compound & case & functional & remark & core-level Ga 2p binding-energy shift (relative to its element's mean in the defect-free film) [eV] \\
\hline
low-density amorphous InGaZnO$_4$ (4.75 g/cm³) & Ga atom (neighbours O at 1.82, 1.82 and 1.91 Å; H at 1.58 Å; nearest metal Zn at 2.96 Å; 1.58 Å from the defect) at an O vacancy holding one H (charge +1; as H on metal; the missing O was bonded to 1 In, 2 Ga and 1 Zn; nearest metals Ga at 1.9 Å, Ga at 2.2 Å, In at 2.3 Å, Zn at 2.5 Å and Ga at 3.0 Å) & HSE06 ΔSCF on r2SCAN geometries & not checked against measurements; a learned potential made the glass; without the cell's charged background, about 0.2 eV higher per unit of positive charge & 0.18 \\